Formula  Symmetry  measured  Functional  Computed bandgap [eV]
calcite-type AlBO3  -  -  GW (G0W0 from r²SCAN)  9.45
Au1 Sb1 Sr2  Fm-3m  -  HSE06  0.85
Cs1 Cu2 Te6 Y3  C2/m  -  HSE06  1.11
antifluorite Mg2Si  -  band gap = 0.77 eV (cubic)  HSE06  0.56
ordered K0.75Li0.25Pb  Cmcm  -  HSE06  0.33
α-Ga4GeO8  -  -  G0W0 with spin-orbit coupling  5.00
Ge1 Pt1 Se1  Pca21  -  HSE06  0.92
Ba8 Cu1 Mo3 O24 Y4  I4/m  -  HSE06  1.85